DFT results

We ran RPBE on rescaled r²SCAN geometries on a freestanding 1.12 nm (111) film of CoSi2 [Fm-3m, #225] (11 atomic layers, both faces Si-terminated and cut 1.53 Å above the next Si layer, 300 K, current along [1-21]) (remark: not checked against measurements) and found that its ballistic conductance per width (Fermi level shifted by -0.2 eV) is 11.4 G₀/nm, its ballistic conductance per width (Fermi level shifted by -0.1 eV) is 10.3 G₀/nm, its ballistic conductance per width (Fermi level shifted by +0.1 eV) is 10.2 G₀/nm and its ballistic conductance per width (Fermi level shifted by +0.2 eV) is 9.97 G₀/nm.
When a surface C atom (bonded to 3 H and O; level with the surface's top heavy atom; one of 8 alike) of α-cristobalite SiO2(101) slab carrying 4.9 OCH3 per nm² of surface is calculated with PBEsol ΔSCF on r²SCAN+rVV10 geometries (remark: its lab check passed, but had no case like this), the core-level C 1s binding energy (from the vacuum level, calibrated to one measured line) is 291.05 eV.
When wurtzite Al0.75Sc0.25N doped with Hf (6.25% of cation sites), charge-compensated by cation vacancies (2.08% of cation sites) ((0001) film at -3% biaxial strain, one quasi-random Al32Sc12Hf3N48 cell) is calculated with r²SCAN+rVV10 (remark: this method missed its lab check), the electromechanical coupling kt² is 10.1 %.
When an H atom (neighbours Zn at 1.63 Å (which has 3 O), Ga at 1.90 Å (4 O); nearest O at 2.46 and 2.55 Å) at interstitial H (charge -1; as H on metal; nearest metals Zn at 1.6 Å, Ga at 1.9 Å, Zn at 2.7 Å, Zn at 3.0 Å and Zn at 3.6 Å) in InGaZnO4 in the amorphous phase is calculated with HSE06 on r²SCAN geometries (remark: such values missed their lab check, which had only other elements; a learned potential made the glass; usually not the lowest form at this charge), the quadrupole coupling C_Q of ²H is 0.060 MHz and the field-gradient asymmetry η is 0.40.
When Li on Hf's site in monoclinic HfO2 [P21/c] (net spin 1 μB at charge -2 and 0 μB at charge -3) is calculated with HISS (remark: one charge is never the lowest (negative U); such values missed their lab check), the emission width at 0 K (electron capture at charge -2) is 0.60 eV.
We ran rev-vdW-DF2 on the band of the antisymmetric Mo-O stretch of O bonded to In and Mo (2 modes per cell) at the reacting site after the step O-H* + MoO2Cl2 → O-MoO2Cl* + HCl on hydroxylated bixbyite-phase In2O3(111) with 3.4 × 10¹⁴ bridging OH per cm² (1.8 nm² cell) (remark: such values missed their lab check in r2SCAN+rVV10; the product may have lower forms) and found that its harmonic wavenumber (intensity-weighted mean) is 872 cm-1.
We ran r²SCAN+rVV10 on an F atom (bonded to Ga of the surface) of reacted HF (split into F (on Ga) and H (on N)) on clean (10-10)-oriented GaN surface (coverage 1.01 per nm²) (remark: other products may be lower) and found that its bond length F-Ga (to the surface) is 1.77 Å and its height above the adsorbate-free surface's top heavy atom is 1.8 Å.
We ran ωB97X-D3(BJ) on gaseous GaF2(OH)⁺ (doublet, cation of: difluoro(hydroxo)gallium) and found that its zero-point energy is 0.424 eV, its lowest harmonic wavenumber is 116 cm-1 and its highest harmonic wavenumber is 3591 cm-1.
We ran transition-state theory on r²SCAN+rVV10 on the reaction N-H* + Mo(NMe2)4 → N-Mo(NMe2)3* + HNMe2 (Mo(NMe2)4 = tetrakis(dimethylamido)molybdenum) at a full inhibitor layer of acetic acid (bound by AcOH + NH2* → C2H3O2* + NH3; 4.3 per nm²) on non-crystalline Si3N4 with 4.3 surface NH2 and 4.3 surface NH per square nanometer (1.16 nm² cell, gas at 10 Pa) (remark: not checked against measurements; its edge-sharing tetrahedra may be unusually reactive; its electronic state is in doubt; one patch of a glass that a learned potential made; the slab has a lower form; with estimated vibrations) and found that its log10 of the reverse rate constant in s⁻¹ (250 °C) is 8.7.
When Hf0.5Zr0.5O2 (polar orthorhombic Pca2₁) doped with Ca on 3.12% of the cation sublattice and charge-balanced by vacancies on 1.56% of O sites (clamped to the polar phase's (001) plane at -2% biaxial strain, in its own lowest orientation, one quasi-random Zr16Hf15CaO63 cell) is calculated with DFT-PBEsol (remark: not checked against measurements), the energy relative to the polar Pca21 film is -23.7 meV per formula unit.
We ran RPBE//rev-vdW-DF2 on SiHCl3(ads) → SiCl3(ads) + H(ads) on MoSi2(112) (tetragonal, Si termination, O precoverage 12.1 nm⁻²) (1.24 nm² cell) (remark: the surface itself rearranges; the layer rearranges into a lower form than its reference; the layer has a lower arrangement that the search missed; may include a further rebuilding of the surface; only an estimate, as no saddle converged) and found that its reverse activation barrier from the separately adsorbed products is 1.53 eV.
We ran RPBE on the Σ51 (117)[1-10] symmetric tilt grain boundary in CsCl-type NiAl (remark: not checked against measurements) and found that its grain boundary energy is 0.937 J/m².
When an O atom (bonded to 4 Ga; 3.46 Å from the defect) at an O vacancy holding one H (charge -1; as H on metal; the missing O was bonded to 3 Ga; nearest metals Ga at 1.9 Å, Ga at 1.9 Å, Ga at 2.3 Å, Zn at 3.2 Å and Ga at 3.3 Å) in amorphous Ga-Zn-O with Ga:Zn = 2:1 is calculated with DFT-r2SCAN (remark: not checked against measurements; a learned potential made the glass; metals trap two of the electrons, and in HSE06 such forms are almost never as stable as charge +1; without the cell's charged background, about 0.2 eV higher per unit of positive charge; with the core hole its sign may differ), the initial-state O 1s binding-energy shift (relative to its element's mean in the defect-free film) is 0.83 eV and the initial-state O 1s binding-energy shift (relative to the same atom without the defect) is 0.34 eV.
We ran ωB97M-V/SMD//B3LYP-D4 with 12 explicit outer waters on the [Ga(C3H4N2)2(H2O)4]3+ cation in aqueous media (octahedral, singlet, ligand bound by 2 ring N, protonated at ring N ×2; ligand, in any protonation state: pyrazole) and found that its total intrinsic atomic orbital charge on the outer waters is 0.75 e.
We ran ωB97M-V/C-PCM//B3LYP-D4 on the aqueous cleavage of the Hf-O bond of Hf(OH)2F-OHf(OH)3 (a cluster model of HfO2) by H3PO4 (3 further explicit waters, etchant at 1 mol/L, a path on which the metal first binds the new group) (remark: this method missed its lab check; includes the metal's uptake of water; the metal may hold too few waters; forms with a further bridge, which can be much lower, were left out) and found that its Gibbs energy of the reactant complex relative to the separated reactants (25 °C) is -116.5 kJ/mol, its Gibbs energy of the first transition state relative to the separated reactants (Hf-O forms, 25 °C) is -121.0 kJ/mol, its Gibbs energy of the first intermediate relative to the separated reactants (with the bond whole and a new group other than water on the metal, 25 °C) is -166.4 kJ/mol, its Gibbs energy of the second intermediate relative to the separated reactants (with the bond whole and a new group other than water on the metal, 25 °C) is -95.6 kJ/mol, its Gibbs energy of the third transition state relative to the separated reactants (Hf-O breaks, 25 °C) is -77.4 kJ/mol and its Gibbs energy of the product complex relative to the separated reactants (25 °C) is -100.6 kJ/mol.
We ran rev-vdW-DF2 on CHC adsorbed on the Ni/Si-terminated NiSi(111) surface (remark: this method missed its lab check) and found that its formation energy (against CH4(g) and H2(g)) is 3.00 eV.